Simulation summary

According to HISS, a dangling bond on an N atom bonded to two Si and one Ga, near Si3N4/polar-GaN interfaces (1.3 Å into the amorphous Si3N4 from interface 1, the Ga face, (0001), of GaN against Si3N4, total charge 0, reaction: N-H + H′2 → N-H′ + HH′) (remark: one path at one site in one model; an end point may not be fully relaxed; the path dips below its end; not checked against measurements) has a product-state energy referenced to the isolated neutral passivated defect and gaseous H2 of 1.27 eV.